an extra Mo atom in amorphous ZrO2, charge 0, mean over cells' lowest sites / r2SCAN (remark: not checked against measurements; a learned potential made the glass; an electronic state is unsure) / dissolution energy relative to bulk Mo 2.99 eV / solution energy relative to a free molybdenum atom -2.63 eV
RuO2 in P4_2/mnm, boron trapped by the oxygen vacancy, B with 4 neighboring O, incl. vacancy formation, μ_B from B2H6 with H2 released, μ_O from pure O / RPBE on rescaled r2SCAN geometries (remark: not checked against measurements; run without spin, though r2SCAN would give the crystal moments) / solution energy without ZPE correction 1.53 eV / solution energy E_sol with r²SCAN ZPE 1.25 eV
Ti5Si3 in P6_3/mcm, boron trapped by the titanium vacancy, the lowest of the inequivalent Ti sites, B next to 1 Si and 8 Ti, one Si atom moved from its own site to a site of Ti, including the vacancy's formation, B taken from B2H6 with release of H2, removed Ti referred to the pure element / r2SCAN (remark: not checked against measurements; a site further from the vacancy may bind it more) / solution energy without ZPE correction 3.02 eV / E_sol (with ZPE) 2.65 eV
Ta4N5 in I4/m, interstitial Bi / optB86b-vdW on r2SCAN geometries (remark: not checked against measurements; it pushes an atom of Ta off its site) / dissolution energy of Bi, referenced to bulk Bi 7.54 eV